Simulation summary

compound	space group	system	method	remark	⁹¹Zr anisotropic hyperfine coupling constant b (A∥ = a + 2b) [MHz]
baddeleyite (ZrO₂)	-	Cd_Zr, charge -1, spin 1/2, about C1 symmetry, nucleus: Zr with 7 O at 1.99 to 2.32 Å, 4.71 Å from the atom with the most spin	DD-PBE0 on HSE06 geometries	this charge is never the stable one; the isotropic part lacks core polarization	-1.15
ordered Hf₀.₅Zr₀.₅O₂	Pc	Al_Hf–Hᵢ center, polar orthorhombic phase, Hf and Zr in alternate (001) planes, charge -1, spin 1/2, about C1 symmetry, nucleus: Zr with 7 O at 2.04 to 2.31 Å, 3.55 Å from the atom with the most spin	HSE06	hardly checked against measurements for such a metal; this charge is never the stable one; the orbital term is left out, and may be large; the isotropic part lacks core polarization	0.54